DFT results

| Crystal | Space group | Functional | Remark | Result |
|---|---|---|---|---|
| CrTe3 | R-3 | r2SCAN+rVV10 | - | density 6.67 g/cm³; energy above competing phases 182 meV/atom; cohesive energy 2.92 eV/atom; states at Fermi level 0.63 per eV per atom |
| orthorhombic AuLiS | Fddd | hybrid DFT (HSE06) | - | calculated least direct gap 2.09 eV; calculated band gap with spin-orbit coupling 1.76 eV |
| tetragonal Cu2BaO2 | I41/amd | PET-OMAD | - | rise of pressure for each kelvin at fixed volume and 300 K by a learned potential 2.21 MPa/K |
| orthorhombic HfCs2O3 | Cmcm | B3LYP | - | calculated band gap 5.55 eV |
| tetragonal Cr2SiO6 | P42/mnm | DFT (r2SCAN) | - | energy of formation -2.38 eV per atom |
| Ba2NdBiO6 | C2/m | r2SCANh | 4f levels left out | calculated band gap 3.50 eV |
| hexagonal NbBaS3 | P63/mmc | DFT (r2SCAN) | - | density 4.56 g/cm³; energy above competing phases 19 meV/atom; cohesive energy 5.19 eV/atom; states at Fermi level 0.21 per eV per atom |
| trigonal Ti3PO2 | P-3m1 | DFT (r2SCAN) | - | largest atomic moment 0.81 μB; magnetisation 0.00 T; size of the spin polarisation at Fermi level 0.0 % |